{"formula": "a-Hf0.64Lu0.36O0.728N0.728", "xc": "r²SCAN+rVV10", "remark": "a learned potential made the glass; this method failed its lab check; its conductivities tend to be low", "Allen-Feldman thermal conductivity (100 K) [W/(m K)]": 0.398, "Allen-Feldman thermal conductivity (150 K) [W/(m K)]": 0.526, "Allen-Feldman thermal conductivity (200 K) [W/(m K)]": 0.624, "Allen-Feldman thermal conductivity (250 K) [W/(m K)]": 0.696, "Allen-Feldman thermal conductivity (400 K) [W/(m K)]": 0.812, "Allen-Feldman thermal conductivity (500 K) [W/(m K)]": 0.848}
{"formula": "a-Ge13Te11Se27S49", "xc": "r²SCAN+rVV10", "remark": "a learned potential made the glass; this method failed its lab check; its conductivities tend to be low", "Allen-Feldman thermal conductivity (100 K) [W/(m K)]": 0.117, "Allen-Feldman thermal conductivity (150 K) [W/(m K)]": 0.124, "Allen-Feldman thermal conductivity (200 K) [W/(m K)]": 0.127, "Allen-Feldman thermal conductivity (250 K) [W/(m K)]": 0.129, "Allen-Feldman thermal conductivity (400 K) [W/(m K)]": 0.131, "Allen-Feldman thermal conductivity (500 K) [W/(m K)]": 0.131}